Formula & Space group & Method & Result & observed \\
\hline
ordered Sr₂PBr₀.₅Cl₀.₅ & P2/m & r2SCAN+rVV10 shifted to the HSE06 gap & refractive index at 589 nm (perpendicular to the ab plane) 2.45; refractive index at 589 nm (along a) 2.56; refractive index at 589 nm (along b) 2.56 & - \\
InZn₅ & Cmmm & r2SCAN & width of hyperbolic range 0.00 eV; mean interband ε2 from 800 to 2500 nm 13 & - \\
Ga₂MgO₄ & Cm & r2SCAN & shear modulus 97.0 GPa; Young's modulus 249 GPa; Poisson ratio 0.28; density 5.32 g/cm³; hydrostatic bulk modulus 192 GPa; universal anisotropy index 0.56 & Ga2MgO4 (spinel, Fd-3m): density 5.298 g/cm³ (X-ray density), bulk modulus 192 GPa (single crystal, 298 K, derived from measured elastic stiffnesses) \\
AlNi₆Pd & P4/mmm & r2SCAN & volume 11.4 Å³ per atom & - \\